DFT results

gas-phase dissociative electron attachment e⁻ + AsMe2(OtBu) → AsMe2 + OtBu⁻; ωB97M-V//ωB97X-D3(BJ) (remark: not checked against measurements); thermodynamic threshold energy at 0 K: 1.33 eV
amorphous InGaO_x (In/Ga = 1/2), O atom (bonded to 4 In; to 3 In without the defect; 3.74 Å from the defect) at an O vacancy holding one H (charge -1; as H on metal; the missing O was bonded to 1 In and 3 Ga; nearest metals Ga at 1.4 Å, Ga at 2.0 Å, Ga at 2.3 Å, In at 3.1 Å and Ga at 3.3 Å); DFT (r2SCAN) (remark: not checked against measurements; a learned potential made the glass; metals trap two of the electrons, and in HSE06 such forms are almost never as stable as charge +1; without the cell's charged background, about 0.2 eV higher per unit of positive charge; with the core hole its sign may differ); initial-state O 1s core-level binding energy shift relative to the O average in the defect-free film: -0.42 eV; change in the atom's initial-state O 1s binding energy on introducing the defect: 0.12 eV
reaction Rh(acac)(cod)* → Rh(acac)* + cod* on Rh(211) precovered with 4.5 Si per nm², 1.78 nm² cell, acac: acetylacetonate, cod: 1,5-cyclooctadiene; rev-vdW-DF2 (remark: DFT didn't follow the whole path); Rh-C bond length in the transition state (breaking bond): 2.84 Å; imaginary frequency of the transition state (magnitude, rigid slab): 71 cm-1; q_Bader(ads) at the TS: -1.30 e; zero-point energy correction to the forward activation energy: -0.07 eV
first transition state in the aqueous cleavage of the Si-P bond of SiH2(OH)-PH2 (a cluster model of phosphorus-doped silicon) by HF2⁻ with NH4⁺, 3 further explicit waters, etchant at 1 mol/L, its parts already together, associative path; at this point: Si-F forms and 2 H transfers; ωB97M-V/SMD//B3LYP-D4; WBI of the Si–P bond to the leaving group: 0.94; IAO partial charge of the central Si: 1.00 e; leaving P atom charge (IAO): -0.16 e; Wiberg bond order (WBO) of the forming silicon–fluorine bond: 0.12
elementary step CH2C* → CH2* + C* on CoSi2(110) with mixed Co/Si termination; rev-vdW-DF2 (remark: this method missed its lab check); ETS − EIS, with the adsorbed reactant as initial state: 1.52 eV
SiH2I2 on the unpassivated, Ti-terminated (111) surface of TiN, coverage 1.08 per nm², reacted: split into SiH (on Ti), H (on Ti) and 2 × I (on Ti), 1 Si-H and 2 I-Si bonds opened; r²SCAN+rVV10 (remark: the program warned about an electronic state; may include a change of the slab's magnetic state; the slab's magnetism is unchecked; the slab's magnetism is probably much exaggerated); Bader charge of the adsorbate, summed over its original atoms: -3.21 e; adsorbate-induced work-function shift, Δφ: -0.37 eV; absolute Hirshfeld spin moment of the adsorbate: 0.13 μ_B
CdSe [#216], under uniaxial tension along [111], all other stress components relaxed; DFT (PBEsol); true stress σ at a tensile strain of 1%: 0.60 GPa; true stress σ at a tensile strain of 2.5%: 1.52 GPa; true stress σ at a tensile strain of 5%: 3.10 GPa; true stress σ at a tensile strain of 7.5%: 4.70 GPa; true stress σ at a tensile strain of 10%: 6.24 GPa; true stress σ at a tensile strain of 12.5%: 7.61 GPa
otherwise uncovered (110) surface of InAs, reaction CH3* → CH2* + H* (decomposition of an adsorbed fragment; the group's H moves to a surface As atom that is bonded to its site, and its C atom bonds to a surface In atom that is two bonds from its site) at two bonded surface atoms (In-CH3 and As-H), 1.57 nm² simulation cell; r²SCAN+rVV10; qB(reacting As, TS): -0.68 e; qB(reacting In, TS): 0.90 e; qB(reacting C, TS): -0.72 e; qB(reacting H, TS): 0.04 e
amorphous InGaZnO4, O atom (bonded to 1 In, 1 Ga and 2 Zn; 2.78 Å from the defect) at an O vacancy with one H 2.7 Å away (charge -1; as H on metal; the missing O was bonded to 1 In and 3 Zn; the metals nearest to the vacant site are In at 1.4 Å, Zn at 2.2 Å, Zn at 2.4 Å, Zn at 3.0 Å and In at 3.2 Å); HSE06 on r²SCAN geometries (remark: such values missed their lab check; a learned potential made the glass; metals trap two of the electrons, and in HSE06 such forms are almost never as stable as charge +1; includes a lasting rearrangement of the glass); ¹⁷O quadrupole coupling constant (C_Q): 3.88 MHz
Ag-decorated (11-24)[1-100] symmetric tilt grain boundary in hcp Ru, dopant on Ru site, 3.1 dopant atoms/nm²; DFT (r2SCAN); min. Ag-Ru interatomic distance, d_min: 2.79 Å; net atomic charge of the Ag solute from Bader analysis: -0.09 e; expansion normal to the boundary relative to the clean boundary: 0.09 Å
GaN, P_N–B_Ga, charge 0, Cs symmetry, local vibrational mode: the 4th highest of 7, mostly of atoms other than the defect's B, in a phonon gap; DFT (r2SCAN); kinetic energy fraction of the mode localized on a P neighbor at 1.96 Å from the defect B: 0.45; fraction of the mode's kinetic energy on an N atom 1.64 Å from the defect's B (larger fraction of 2 such atoms): 0.12; fraction of the mode's kinetic energy on an N atom 1.64 Å from the defect's B (smaller fraction of 2 such atoms): 0.12; fraction of the mode's kinetic energy localized on the defect's B atom: 0.09; fractional contribution of a nearby gallium atom to the kinetic energy of the mode (greater of 2 such contributions): 0.07; squared amplitude of the normalised mass-weighted eigenvector on one N atom at a distance of 1.65 Å from the defect B: 0.05
BN [F-43m], B on N's site, charge +3, spin 1/2, about C1 symmetry, nucleus: B with 2 N at 1.58 to 1.70 Å and 3 B at 1.67 to 1.87 Å, part of the defect and with the most spin; DD-PBE0 on HSE06 geometries (remark: this charge is never the stable one); isotropic ¹¹B hyperfine coupling constant: 28.8 MHz; dipolar hyperfine coupling T of ¹¹B (A∥ = a_iso + 2T): 33.1 MHz; boron-11 quadrupole coupling constant (QCC): 2.23 MHz; spin-up minus spin-down electron count in the atom's Voronoi cell: 0.320 electrons
ordered Mg0.5Zn0.5O [#26], Pt_Zn center, alloy with ordered site occupancies; DFT (r2SCAN); distance between Pt and its nearest neighbor O in the +2 charge state: 2.03 Å; platinum displacement from the lattice site in the +2 charge state: 0.28 Å; distance between Pt and its nearest neighbor O in the +1 charge state: 2.06 Å; platinum displacement from the lattice site in the +1 charge state: 0.40 Å; distance between Pt and its nearest neighbor O in the 0 charge state: 2.04 Å; platinum displacement from the lattice site in the 0 charge state: 0.44 Å
alpha-quartz SiO2, Zr_Si–F_O, charge 0, spin 1/2, about C1 symmetry, nucleus: O with 1 Si at 1.60 Å and 1 Zr at 1.93 Å, 1.93 Å from the atom with the most spin; hybrid DFT (HSE06) (remark: this charge is never the stable one); isotropic ¹⁷O hyperfine constant A_iso: 3.56 MHz; axial component of the ¹⁷O hyperfine tensor, (A∥ − A_iso)/2: -0.98 MHz; quadrupolar coupling constant χ of oxygen-17: -2.33 MHz; quadrupolar asymmetry parameter ηQ: 0.16; spin-up minus spin-down electron count in the atom's Voronoi cell: 0.020 electrons; Np↑ − Np↓ in the atom's PAW sphere: -0.006 electrons
HfO2 [Pca21], La on Hf's site next to Y on Hf's site, charge -1, spin 1/2, about C1 symmetry, nucleus: Hf with 7 O at 2.03 to 2.27 Å, 2.06 Å from the atom with the most spin; DD-PBE0 on HSE06 geometries (remark: this charge is never the stable one; the electron may be partly the host's own; the isotropic part lacks core polarization); isotropic hyperfine coupling constant of ¹⁷⁷Hf: -24.4 MHz; dipolar ¹⁷⁷Hf hyperfine coupling constant T (A∥ = a_iso + 2T): -0.73 MHz
the aqueous cleavage of the Si-N bond of Si(NH2)2(OH)-NH2 (a cluster model of silicon nitride) by two HF, 3 further explicit waters, etchant at 1 mol/L, its parts already together, associative path; ωB97M-V/C-PCM//B3LYP-D4 (remark: this method missed its lab check; ωB97M-V's Si-N barriers are far below those from measured etch rates); Δ‡G at 25 °C (greatest increase from the reactants or any preceding local minimum): 43.8 kJ/mol; log10 of the Eyring rate constant per bond (s⁻¹) at 25 °C and 1 M preassociated etchant: 5.1
SiC [#216], under uniaxial strain perpendicular to (111), in-plane lattice parameters fixed; RPBE (remark: not checked against measurements); theoretical strength in uniaxial strain, taken at the first true-stress peak: 42.5 GPa; engineering strain corresponding to the ideal tensile strength: 15 %
amorphous InGaO_x (In/Ga = 2/1), O atom (bonded to 3 In; 3.55 Å from the defect) at an O vacancy (charge +2; the missing O was bonded to 3 In and 1 Ga; nearest metals In at 2.3 Å, Ga at 2.4 Å, In at 2.5 Å, In at 3.2 Å and Ga at 3.5 Å); DFT (r2SCAN) (remark: not checked against measurements; a learned potential made the glass; without the cell's charged background, about 0.2 eV higher per unit of positive charge; with the core hole its sign may differ); initial-state O 1s core-level binding energy shift relative to the O average in the defect-free film: -0.22 eV; change in the atom's initial-state O 1s binding energy on introducing the defect: 0.12 eV
Langmuir–Hinshelwood step Si2H6* + Br* → SiH3SiH2* + HBr* on Br-precovered (6.5 Br per nm²), Si-terminated NbSi2(10-12), periodic surface cell of 1.53 square nanometres; optB88-vdW//rev-vdW-DF2 (remark: the same calculation in rev-vdW-DF2 missed its lab check on clean surfaces' barriers; the surface itself rearranges; an adsorbed state may be short-lived; the barrier may be too high, as the path starts above the reactants' lowest state; the layer rearranges into a higher form than its reference, and a lower one may exist); activation barrier with respect to the separately adsorbed reactants: 2.28 eV
the reaction Al(CH3)2Cl* → Al(CH3)Cl* + CH3* on Al/Ni-terminated NiAl(110) precovered with 3.2 PF3 per nm², 0.94 nm² cell; harmonic transition-state theory on optB88-vdW//rev-vdW-DF2 (remark: the same calculation in rev-vdW-DF2 missed its lab check on clean surfaces' barriers; may be too fast, as any rise to the separated fragments isn't counted); log10 of the reactive sticking probability at 300 °C, assuming no blocking by the layer: -2.1
zinc-blende GaAs [F-43m], As on Ga's site next to Ga on As's site, charge -1, spin 1/2, about C3v symmetry, nucleus: As with 1 Ga at 2.49 Å and 3 As at 2.52 to 2.53 Å, part of the defect, 2.52 Å from the atom with the most spin; PBEsol on HSE06 geometries (remark: this charge is never the stable one; the isotropic part lacks core polarization; in a test radical the isotropic part was over 25% off the all-electron value); ⁷⁵As isotropic hyperfine coupling constant a_iso: 1544 MHz; ⁷⁵As anisotropic HFCC (A∥ − A_iso)/2: 34.4 MHz
reaction Co(acac)2* → Co(acac)* + acac* on Al/Co-terminated CoAl(110), acac: acetylacetonate; rev-vdW-DF2 (remark: this method missed its lab check); transition-state energy relative to the gas-phase reactant: -1.81 eV
wurtzite ZnO(10-10) fluorinated to 11.9 F/nm², surface O atom (bonded to 3 Zn, and to Xe of the adsorbate; 1.4 Å below the adsorbate-free surface's top heavy atom) beside reacted XeF2 (split into FXe (on O) and F (on Zn)), adsorption density 0.75 nm⁻²; PBEsol ΔSCF on r²SCAN+rVV10 geometries (remark: its lab check passed, but had no case like this; the surface is metastable, as it has a lower form; other products may be lower); EB(O 1s) (adsorbate-free surface E_vac = 0, calibrated to one experimental line): 537.54 eV; XPS chemical shift of O 1s from the substrate component: 0.35 eV
amorphous In-Ga-Zn oxide (In:Ga:Zn = 1:3:2), O atom (neighbours Ga at 1.82 Å (which has 4 O), Ga at 1.89 Å (5 O), Zn at 1.97 Å (5 O)), defect-free, quenched sample 6, 1 eV broadening, energy scale calibrated to ZnO's measured peak; r²SCAN with a full core hole (remark: such values missed their lab check; a learned potential made the glass); oxygen K-edge XAS onset (0.25 Mb cross-section threshold): 532.39 eV; center of mass of the O K-edge XAS spectrum between 528 and 548 eV: 539.18 eV; O K-edge NEXAFS peak position (1st of 3): 534.6 eV; photon energy of O K-edge absorption peak 2 of 3: 539.4 eV; energy position of peak 3 of 3 in the O K-edge absorption spectrum: 542.9 eV
near-interface V_O, amorphous Al2O3 on 1L MoS2, a-Al2O3 side, 3.7 Å from interface 1, site with 3 Al nearest neighbors; r²SCAN+rVV10 (remark: one site in one model; includes a wider rearrangement of the stack; the defect moves or rebonds away from this site; not converged with the cell's size; a lower structure may be missing; the same calculation in HSE06 missed its lab check); U_eff (q = +1): -1.35 eV
aqueous etch step in which H3PO4 plus H3O⁺ breaks the Si-O bond of Si(OH)3-OH, 3 additional explicit water molecules, 1 M preassociated etchant, associative pathway; ωB97M-V/SMD//B3LYP-D4 (remark: this method missed its lab check; the change with temperature is unreliable); Δ‡G at 80 °C (greatest increase from the reactants or any preceding local minimum): 68.1 kJ/mol; log10 of the Eyring rate constant per bond (s⁻¹) at 80 °C and 1 M preassociated etchant: 2.8; Δ‡G at 160 °C (greatest increase from the reactants or any preceding local minimum): 85.3 kJ/mol; log10 of the Eyring rate constant per bond (s⁻¹) at 160 °C and 1 M preassociated etchant: 2.7
a 4-atom Nb cluster on a free monolayer of MoS2, with one top S in 16 missing, lowest form found, unreacted with the surface; rev-vdW-DF2 (remark: the same calculation in r2SCAN+rVV10 missed its lab check; each separated part has a vacancy of its own; rests on an intact structure that is metastable against reacting with the surface; the flat form isn't level); binding energy per atom relative to isolated adatoms (positive = bound): -0.42 eV; energy required to detach a single atom from the cluster onto the bare surface as an isolated adatom: -0.06 eV; fragmentation energy into adsorbed clusters of 2 and 2 atoms: -0.48 eV
TaSi2 [#180], Rh_Si center; RPBE on r²SCAN geometries (remark: not checked against measurements); heat of solution of rhodium (references: bulk Rh and bulk Si): 0.52 eV
Si–O bond breaking by H2O in the presence of assisting H3PO4 in aqueous solution for Si(CF3)(OH)2–OSiH3, a cluster model of a low-k film or silane monolayer, 3 additional explicit H₂O, etchant at 1 mol L⁻¹, associative reaction path; PBE0-D3(BJ)/SMD//B3LYP-D4 (remark: this method missed its lab check); Δ‡G at 25 °C (greatest increase from the reactants or any preceding local minimum): 53.4 kJ/mol; log10 of the reaction rate per bond in 1/s from the Eyring equation at 25 °C with 1 M etchant: 3.4
Si, S_Si–As_Si, charge 0, spin 1/2, about Cs symmetry, nucleus: Si with 4 Si at 2.35 to 2.37 Å, 3.75 Å from the atom with the most spin, mean of 2 alike; hybrid DFT (HSE06) (remark: the cell is far too small for this state; the isotropic part lacks core polarization); isotropic hyperfine constant a(²⁹Si): -18.4 MHz; axial spin-dipolar term b of the ²⁹Si A-tensor (A∥ = a_iso + 2b): -0.87 MHz
gas-phase reaction of VOCl3 with (CH3)3CNH2 giving VO((CH3)3CNH)Cl2 and HCl; ωB97X-D3(BJ); length of the newly formed V–N bond in the first product: 1.78 Å; Mayer bond order (MBO) of the newly formed V–N bond in the first product: 1.27; first product's Hirshfeld charge on vanadium: 0.46 e; H-Cl distance (new bond, second product): 1.28 Å; Mayer bond order of the new H-Cl bond in the second product: 0.99
Pb replacing Al at the Σ7 (321)[-111] symmetrical tilt grain boundary in face-centred cubic Al, 1 Pb per 0.30 nm² of GB, tension ⊥ GB, 0 K, fixed lateral cell, 52-site bicrystal, min. lateral size 4.9 Å, GB–GB distance 14 Å; DFT (r2SCAN) (remark: not checked against measurements; the boundary with Pb gave way in part first, so it may depend much on the loading steps); ideal tensile strength change Δσ_max/σ_max(clean GB): -32.8 %